Computed values

A (100)-oriented surface of BaPdGe3 (No. 107) (6.8 Å film) was studied in PBEsol, where its surface energy σ equals 0.85 J m-2.
A (101)-oriented surface of Ba5Mg4Ga (No. 123) (8.1 Å film) was studied in PET-OMAD-S (machine-learned potential), where its surface energy σ equals 0.34 J m-2.
Within mBEEF, a (010)-oriented surface of CoPS (No. 31) (8.7 Å film) (remark: doubtful: it includes the strain energy of another functional's geometry) is found to have a surface energy σ of 1.49 J m-2.
Within PET-OMat-S (machine-learned potential), a (10-10)-oriented surface of Sc3Ru2NiSn3 (No. 189) (6.4 Å film) is found to have a surface energy σ of 1.41 J m-2.